First-principles data

DFT (PBEsol) run on intermetallic Y3Ag2Al [P4/mmm] finished: near-Fermi-level density of states (DOS, window half-width ≈ 0.4 eV) = 0.755 states/eV per atom
DFT (r2SCAN) run on Ba4SiGe [R-3m], (11-20) slab, film thickness 11.1 Å finished: avg. NN distance r_NN = 3.319 Å, slab thickness d between the centres of the outermost atoms = 8.420 Å, closest atom–atom distance = 3.284 Å
hybrid DFT (HSE06) run on Cd4SiSe6 [Cc], Sb substituting for Si, 1 in 4 (remark: doubtful: it includes the strain energy of another functional's geometry) finished: substitution energy E_sub = 2.3 eV
evGW0@PBEsol run on Na3LiC2O6 [P-6m2] finished: computed E_g = 6.2 eV
DFT (PBEsol) run on intermetallic Rh2AgGa2 [P4/mbm], (100) slab, film thickness 10.6 Å finished: near-Fermi-level density of states (DOS, window half-width ≈ 0.2 eV) = 0.459 states/eV per atom
HSE06+D3(BJ) run on HfSTe [P21/m], Vac_Hf (q = 0) defect, 24 atoms per supercell, pure elements as reference (remark: doubtful: it includes the strain energy of another functional's geometry) finished: defect formation energy = 5.4 eV
hybrid DFT (HSE06) run on intermetallic Tm2Au2In [P4/mbm] finished: computed E_g = 0.0 eV
DFT (PBEsol) run on zirconium copper phosphide (Zr3CuP) [Cmcm] finished: near-Fermi-level density of states (DOS, window half-width ≈ 0.4 eV) = 0.830 states/eV per atom
hybrid DFT (HSE06) run on Al5As2Sb3 [Cm], (010) surface, 8.4 Å film finished: avg. NN distance r_NN = 2.524 Å, slab thickness d between the centres of the outermost atoms = 7.097 Å, closest atom–atom distance = 2.426 Å
r²SCAN+D3(BJ)-ATM run on K6CuSi2O8 [P-1], S_O defect (site 3 of 4), 4.17% S-doped finished: total magnetic moment per cell = 3 μ_B, largest local spin magnetic moment μ_spin = 0.608 μ_B
DFT (LDA) run on InAl5As5Sb [Cm], Vac_Al (q = 0) defect (site 4 of 5), 36 atoms per supercell, pure elements as reference (remark: doubtful: it includes the strain energy of another functional's geometry) finished: defect formation energy = 3.2 eV
hybrid DFT (HSE06) run on intermetallic Fe2Co3Pt4 [C2/m] finished: near-Fermi-level density of states (DOS, window half-width ≈ 0.4 eV) = 0.327 states/eV per atom, DOS spin polarization near E_F = -33.26 %, largest local spin magnetic moment μ_spin = 3.616 μ_B
hybrid DFT (HSE06) run on scheelite-type YAsO4 finished: computed E_g = 6.1 eV
DD-r²SCANH run on Ag2CO3 [P-6] finished: computed widest gap in the density of states around E_F = 2.873 eV, computed HOMO-LUMO gap = 2.873 eV [measured: Ag2CO3 (monoclinic, P21/m): band gap 2.5 eV]
DFT (PBEsol) run on LiInSi2O6 clinopyroxene finished: enthalpy of formation = -2.5 eV/atom
v2-sregTM run on TaNb5As2P4 [Cm] finished: near-Fermi-level density of states (DOS, window half-width ≈ 0.4 eV) = 0.242 states/eV per atom
r²SCAN+D3(BJ) run on intermetallic Mg4GaPb [P4/mmm] finished: near-Fermi-level density of states (DOS, window half-width ≈ 0.4 eV) = 0.323 states/eV per atom
hybrid DFT (HSE06) run on intermetallic BaIn3Bi2 [C2/m], (110) slab, film thickness 15.9 Å finished: vacuum work function = 3.4 eV
DFT (r2SCAN) run on HfPdNiAl [P-6m2] finished: enthalpy of formation = -0.7 eV/atom
hybrid DFT (HSE06) run on indium gallium nitride (InGa3N4) [Pmm2], Vac_N (q = 0) defect (next to 2 Ga and 2 In), 32 atoms per supercell, pure elements as reference (remark: doubtful: it includes the strain energy of another functional's geometry) finished: defect formation energy = 2.5 eV
DFT (PBEsol) run on intermetallic Ru2PtNiAl4 [P4/mmm], Li_Ni defect, substitution level 1/4 finished: substitution energy E_sub = 0.9 eV
hybrid DFT (HSE06) run on intermetallic MgScNi4 [F-43m], Mg_Ni (q = 0) defect, 24 atoms per supercell, pure elements as reference (remark: doubtful: it includes the strain energy of another functional's geometry) finished: defect formation energy = 0.8 eV
DFT (r2SCAN) run on rubidium potassium copper arsenide (RbK2Cu3As2) [R-3m], Vac_As (q = 0) defect, calculated in a cell of 32 atoms finished: total magnetic moment per cell = 0.933 μ_B, largest local spin magnetic moment μ_spin = 0.035 μ_B
DFT (r2SCAN) run on CuTa2O6 [Imm2] finished: volume = 12 Å^3/atom